Simulation summary

β-Si₃N₄(0001) with 6.0 NH₂/nm² and 6.0 NH/nm², band of the antisymmetric Si-N stretch of NH2 bonded to two Si (mixed with the bend of NH bonded to two Si; 2 modes per cell) at the reacting site after the step N-MoF5* + NH3 → N-MoF4(NH2)* + HF (earlier: MoF6 binds at N-H and loses F as HF; one surface proton had also moved), 1.5 nm² cell by GGA-PBEsol (remark: not checked against measurements; the product may have lower forms; less sure, as it couples to atoms that were held; rough, from few k-points) -> infrared intensity (per cell, summed over both in-plane directions) 280 km/mol